DFT results

potassium telluride [Fm3̄m, cubic], (001) in-plane biaxial strain of -2% by PBE+D3 (remark: doubtful) -> hole mass (harmonic mean over directions) 4.965 m_e
cristobalite-type BAsO4 [I-4] by HSE06 -> calculated band gap 6.7 eV
ordered MgSi₀.₅Ge₀.₅O₃ [R3, rhombohedral] by PBEsol -> bulk modulus 189 GPa
ordered Cd₀.₅Zn₀.₅Te [P4̄m2, tetragonal] by r2SCAN -> volume 32 Å³ per atom